Calculated properties

1. In2O3 in the amorphous state, In atom (bonded to 5 O and 1 H; to 6 O without the defect; 2.44 Å from the defect) at interstitial H (charge -1; as H on metal; nearest metals In at 2.0 Å, In at 2.1 Å, In at 2.4 Å, In at 2.8 Å and In at 3.3 Å): LAK on r²SCAN geometries (remark: such values missed their lab check, which had only other elements; a learned potential made the glass; usually not the lowest form at this charge) ¹¹⁵In NMR quadrupolar coupling parameter C_Q 322 MHz
2. reaction Pt(CH3)2(CO)2* → Pt(CH3)2(CO)* + CO* on Si-terminated PtSi(011) (axes b < a < c) precovered with 5.7 Cl per nm², 1.58 nm² cell: rev-vdW-DF2 (remark: this method missed its lab check on clean surfaces' barriers; the surface itself rearranges) activation energy from the adsorbed reactant 1.26 eV
3. α-quartz SiO2(0001) with 9.7 geminal silanol groups per nm², reaction O-H* + Si2Cl6 → O-Si(SiCl3)Cl2* + HCl (first ligand exchange; SiCl3 = trichlorosilyl), 1.44 nm² cell: rev-vdW-DF2//r²SCAN+rVV10 (remark: not checked against measurements) binding energy before reaction (negative if bound) -0.43 eV, ΔE_rxn from the separated reactants to the separated products -0.08 eV, energy of reaction from isolated reactants to isolated products, at the best site identified -0.24 eV, ΔE_rxn from the separated reactants to the adsorbed products, prior to desorption -0.39 eV, E_des of the gaseous product 0.31 eV
4. zircon-type hafnium silicate, N_{O}–P_{Si} center, charge 0, Cs symmetry: r2SCAN length of the defect's N-P bond 1.553 Å, net integrated spin magnetization 0 Bohr magnetons